Simulation summary

A neutral titanium vacancy (site 2 of 3) in Ti2Se3 in R-3, no. 148 (Ti-rich limit, 30-atom supercell) was studied in PBEsol, where its defect formation energy equals 2.84 eV.
Within PBEsol, an arsenic-on-germanium substitution (site 1 of 5) in Ge5Si7 in Pm, no. 6 (site fraction 1/10) is found to have a calculated widest gap near the Fermi level of 0.259 eV and a calculated gap between filled and empty levels of 0.000 eV.
Within HSE06, a neutral magnesium vacancy (site 2 of 4) in Mg9In2Sn in P4/mmm, no. 123 (pure-element reservoirs, 24-atom supercell) (remark: doubtful: it includes the strain energy of another functional's geometry) is found to have a defect formation energy of 0.84 eV.
Within r2SCAN+SOC, a neutral antimony vacancy in Zr5Sb3Se in P6_3/mcm, no. 193 (pure-element reservoirs, 36-atom supercell) (remark: doubtful: it includes the strain energy of another functional's geometry) is found to have a defect formation energy of 3.07 eV.
Within LDA, Ga2Al3BSb4As2 in Cm, no. 8 is found to have a calculated band gap of 0.17 eV.
Within HSE06, a phosphorus-on-carbon substitution in HfZrCN in I-4m2, no. 119 (site fraction 1/8) is found to have a substitution energy of 1.41 eV.
Within LDA, a copper-on-arsenic substitution (6-fold site) in As2Se3 in C2/m, no. 12 (site fraction 1/12) (remark: doubtful: it includes the strain energy of another functional's geometry) is found to have a substitution energy of 0.88 eV.
RhCoZnAl(110) surface in F-43m, no. 216 (thickness t = 4.1 Å) was studied in PBEsol, where its density of states within about 0.2 eV of the Fermi level equals 1.274 states/eV per atom, its spin polarisation near the Fermi level equals -63.43 % and its largest spin moment on one atom equals 1.125 μB.
A neutral aluminum vacancy in SrAl2Te4 in Cccm, no. 66 (pure-element reservoirs, 28-atom supercell) was studied in r2SCAN, where its defect formation energy equals 3.20 eV.
Within LDA, Hf2ZrC2N(11-20) surface in P3m1, no. 156 (thickness t = 8.1 Å) is found to have a density of states within about 0.2 eV of the Fermi level of 0.282 states/eV per atom.
Within PBEsol, Pb4CdTe5(100) surface in C2/m, no. 12 (thickness t = 7.7 Å) is found to have an electron affinity of 4.13 eV.
Fe2IrRh6 in C2/m, no. 12 was studied in PBEsol (remark: without LO-TO splitting), where its top optical phonon equals 258 cm-1.
Within HSE06, a neutral tantalum vacancy (site 3 of 3) in Ta3TiVC5 in I4mm, no. 107 (pure-element reservoirs, 50-atom supercell) (remark: doubtful: it includes the strain energy of another functional's geometry) is found to have a defect formation energy of 4.53 eV.
Within HSE06, MgCd3SSe3 in Cm, no. 8 is found to have a volume of 27.4 Å³/atom.
Within r2SCAN, ScPo in P6_3/mmc, no. 194 is found to have an energy of formation of -0.82 eV/atom.
WCo4Al(10-10) surface in P-3m1, no. 164 (thickness t = 8.0 Å) was studied in PBEsol, where its net moment equals 0.58 μB/atom.
Pt5Se8Te2 in P-3m1, no. 164 was studied in rVV10, where its density of states within about 0.4 eV of the Fermi level equals 0.343 states/eV per atom.
InAlSb2 in Cm, no. 8 was studied in MACE-MPA-0 (machine-learned potential), where its energy of formation equals 0.04 eV/atom.
Within GAM, an antimony-on-germanium substitution in Mn2Ni3Ge in R-3m, no. 166 (site fraction 1/4) is found to have a density of states within about 0.4 eV of the Fermi level of 0.626 states/eV per atom, a spin polarisation near the Fermi level of -30.84 %, a net spin moment of the cell of 37.07 μB and a largest spin moment on one atom of 3.952 μB.
Pt substituting for Zn in stannite Cu2ZnSiTe4 in I-42m (1 in 4) was studied in HSE06 (remark: doubtful: it includes the strain energy of another functional's geometry), where its substitution energy equals 1.54 eV.
The (11-20) surface of Hf4AuGeN2 in P-6m2 (6.4 Å film) was studied in LDA (remark: doubtful: it includes the strain energy of another functional's geometry), where its surface energy equals 2.26 J/m2.
Ba2Mg4Te5S in C2, no. 5 was studied in HSE06, where its energy of formation equals -1.36 eV/atom.
Mo2RhCo in Pmmm, no. 47 was studied in HSE06, where its bulk modulus equals 295 GPa.
Within PBEsol+D3, a tellurium-on-sulfur substitution (site 2 of 3) in Cu3AsS4 in Pmn2_1, no. 31 (site fraction 1/16) (remark: doubtful: it includes the strain energy of another functional's geometry) is found to have a substitution energy of 1.35 eV.
Within PET-OMAD-S (machine-learned potential), the (100) surface of Tl2HgSnTe4 in I-42m (16.8 Å film) is found to have a surface energy of 0.17 J/m2.
Within vdW-DF-C09, the (11-20) surface of Ba2MgAu in R3m (14.2 Å film) is found to have a density of states within about 0.2 eV of the Fermi level of 0.735 states/eV per atom.
Within HSEsol, Ru4Co5 in I4/mmm, no. 139 (remark: doubtful) is found to have a volume of 12.2 Å³/atom.
Within r2SCAN, a neutral Mo vacancy in ZrMoSeTe3 in P3m1 (24-atom cell) is found to have a density of states within about 0.4 eV of the Fermi level of 0.561 states/eV per atom.
Within SevenNet-0 (machine-learned potential), BiGaO3 in P2_1/c, no. 14 is found to have a shear modulus (Hill average) of 24.03 GPa, a Young's modulus (Hill average) of 61.86 GPa, a Poisson's ratio (Hill average) of 0.287, a longitudinal speed of sound in a polycrystal of 3.336 km/s, a transverse speed of sound in a polycrystal of 1.823 km/s and an elastic Debye temperature of 245.4 K.
Within PBEsol, Lu2Zr2O7 in C2/m is found to have an energy of formation of -3.45 eV/atom.
A neutral hafnium vacancy (site 4 of 6) in Hf6NbC4N3 in Cm, no. 8 (pure-element reservoirs, 42-atom supercell) was studied in r2SCAN, where its defect formation energy equals 8.46 eV.
Within HSE06, La2Cu3Ga6(10-10) surface in P-62m, no. 189 (thickness t = 6.6 Å) is found to have a work function of 3.09 eV.